Simulation summary

Hf2TiRh2NiAl3 (Amm2), neutral Al-on-Rh antisite, 27-atom cell | GGA-PBEsol | D(E) averaged from about 0.4 eV below to about 0.4 eV above EF: 0.464 states/eV per atom
LiIrBi₂O₆ (lithium iridium bismuth oxide) (R3, No. 146), neutral vacant O site (next to 1 Ir), calculated in a cell of 30 atoms | HISS | D(E) averaged from about 0.4 eV below to about 0.4 eV above EF: 0.188 states/eV per atom
Ag₄Sn₂Se₅ (silver tin selenide) (C2/m, No. 12), substitutional Bi on the Sn site, substitution level 1/6 | r²SCAN-L | D(E) averaged from about 0.4 eV below to about 0.4 eV above EF: 0.439 states/eV per atom
Sc-Cu-Zn-Al compound Sc₄Cu₂ZnAl (R3̄m, No. 166), neutral vacant Cu site, calculated in a cell of 32 atoms | HSE12 | D(E) averaged from about 0.4 eV below to about 0.4 eV above EF: 0.469 states/eV per atom